Computed values

Task: estimate the GGA-PBEsol result for Nb2WMo (Fm-3m).
Answer: bulk modulus 242 GPa

Q: What does PET-MAD-S 1.6 (machine-learned potential) give for C4 Mo1 Ta4 (I4/m)?
A: The bulk modulus is 241 GPa.